Computed values

Er2Be2GeO7 (P-421m); r2SCAN; occupation n_2p per O atom: 5.0; occupied O 2p band centre relative to the VBM: -2.13 eV
Ni9Al2Sn (P4/mmm); r2SCAN; Ni 3d contribution to N(EF) in states per eV per Ni atom: 0.67; Al 3p contribution to N(EF) in states per eV per Al atom: 0.13; Sn 5s contribution to N(EF) in states per eV per Sn atom: 0.075; Sn 5p contribution to N(EF) in states per eV per Sn atom: 0.16
BaSrSiS4 (P21/m); r2SCAN+rVV10; hole effective mass along the b axis: 0.46 m_e; effective hole mass mh parallel to [101]: 4.5 m_e; m*h (17° off [10−1]): 19 m_e
Mg5AgAu4 (P4/mmm); r2SCAN; imaginary part of the interband dielectric function at 0.5 eV: 33; imaginary part of the interband dielectric function at 0.75 eV: 19; imaginary part of the interband dielectric function at 1 eV: 20; imaginary part of the interband dielectric function at 1.25 eV: 24; imaginary part of the interband dielectric function at 1.5 eV: 31; imaginary part of the interband dielectric function at 2 eV: 13